Simulation summary

Calculations on BaZnIn$_6$ (P4/mmm, No. 123) with r²SCAN yield a computed energy band gap of 0.0 eV.
Calculations on Li$_2$PuZr$_2$Se$_6$ (C2/m, No. 12) with r²SCAN yield a net magnetization of 0.0 μB/atom.
With r²SCAN, we obtain for La$_2$Pt$_4$As$_3$P (P-4m2, No. 115) a density of states at the Fermi level with spin-orbit coupling of 0.28 per eV per atom.
With r²SCAN, we obtain for Y$_4$CO$_3$ (P2/c, No. 13) a bare intraband plasma frequency ħω_p of 4.95 eV, a smallest eigenvalue of the unscreened plasma frequency tensor of 4.42 eV, a lowest bulk plasmon energy of 2.30 eV, an extent of the optically clear region above the plasmon energy of 0.09 eV, a localised surface plasmon Q factor (−ε$_1$/ε$_2$) for 633 nm light of 3.2 and a solar energy absorption of an opaque layer of 34 %.
Calculations on La$_2$MgCoAl (P4/mmm, No. 123) with r²SCAN yield a ΔE$_f$ of -0.1 eV atom⁻¹.
Calculations on CaBiVO$_5$ (P-1, No. 2) with r²SCAN yield an electron occupation of the 2p subshell per oxygen atom of 5.0 and a VBM-referenced center of mass of the occupied O 2p partial DOS of -2.37 eV.
With r²SCAN, we obtain for Sc$_2$HfAs$_3$ (I4/mmm, No. 139) a free-carrier plasma frequency of 4.41 eV, an RMS Fermi velocity of 7.72 ×10⁵ m/s, a resistivity–mean free path product (ρλ) of 19.8 ×10⁻¹⁶ Ω m², a lowest plasma frequency ω$_p$ of 4.37 eV, a largest principal value of ω$_p$ of 4.43 eV and a ρλ product along the best axis of 19.6 ×10⁻¹⁶ Ω m².
With r²SCAN, we obtain for Sc2ZrNi3 (Cmmm) a free-carrier plasma frequency of 5.18 eV, an RMS Fermi velocity of 4.67 ×10⁵ m/s, a resistivity–mean free path product (ρλ) of 8.99 ×10⁻¹⁶ Ω m², a lowest plasma frequency ω$_p$ of 4.72 eV, a largest principal value of ω$_p$ of 5.45 eV and a ρλ product along the best axis of 8.24 ×10⁻¹⁶ Ω m².